{"compound": "cubic Y2O3", "space_group": "Ia-3", "system": "Ni on the Y site, defect charge -2, S = 1/2, Y position (6 × O, d_avg = 2.28 Å), ~C1 point symmetry", "method": "HSE06", "net spin on all the Ni atoms [electrons]": 1.02, "net spin on all the O atoms [electrons]": 0.01, "net spin on all the Y atoms [electrons]": -0.03}